Calculated properties

1. triclinic C₅H₄N₂O₃Te₂ [P1̄, no. 2]: DFT (LDA) (remark: doubtful: it includes the strain energy of another functional's geometry) ΔEf -0.37 eV/atom
2. Nb4O5 [P42/nmc], +2.4% biaxial strain in the (100) plane, other dimensions held: DFT-PBEsol reflectance at 589 nm 46.50 %, index of refraction at 589 nm 4.334, extinction coefficient k at 589 nm 1.988, index of refraction at 193 nm 2.049, extinction coefficient k at 193 nm 1.263